Calculated properties

Q: What does r2SCAN+rVV10 give for Si2H6 adsorbed on amorphous Al2O3 with 7.2 OH/nm² (1.11 nm² cell) (remark: includes a surface proton's move; one patch of a glass that a learned potential made; the slab has a lower form)?
A: The shortest silicon–oxygen distance, from the molecule to the surface is 2.97 angstrom.